Computed values

a-InGaZnO$_4$ model prepared by cooling at 3 K/ps, O atom (bonded to 1 In, 1 Ga and 2 Zn; 2.67 Å from the defect) at interstitial H (charge -1; as H on metal; nearest metals In at 1.8 Å, Zn at 1.9 Å, Zn at 2.1 Å, Zn at 2.3 Å and In at 3.2 Å) by HSE06 on r²SCAN geometries (remark: such values missed their lab check; a learned potential made the glass; usually not the lowest form at this charge; includes a lasting rearrangement of the glass) => C_Q(¹⁷O) 1.79 MHz